Simulation summary

Crystal	Symmetry	Method	Remark	Formation energy [eV/atom]
tetragonal Sr2TiZrO6	I4/m, No. 87	PBEsol	doubtful: it includes the strain energy of another functional's geometry	-3.32